compound, system, theory, remark, stable charge across the gap of monoclinic HfO2 [e]
complex of one oxygen vacancy and 2 fluorine atoms near the m-HfO2(001)/a-SiO2 interface, "2.0 Å deep in a-SiO2, measured from interface 1", HSE06, one site in one model; shallow levels aren't counted, 0.00